## Ti6N5 in C2/m, N_i⁰, 33 atoms per supercell
SCAN results
density of electronic states g(E) within roughly 0.4 eV on either side of the Fermi level: 0.411 states/eV per atom

## ordered In0.5Ga0.5As0.25Sb0.75 in P3m1, (11-20) facet, film 4.4 angstroms in thickness
r2SCAN+D3(BJ) results
E_vac − E_CBM: 3.69 eV

## V5Cr4Ni in P4/mmm, (101) facet, film 8.5 angstroms in thickness
r2SCAN meta-GGA results
work function: 3.71 eV

## ordered RbCl0.2I0.8 in Immm, (010) facet, film 10.8 angstroms in thickness
HSE06 hybrid DFT results
calculated minimum vertical band gap: 4.784 eV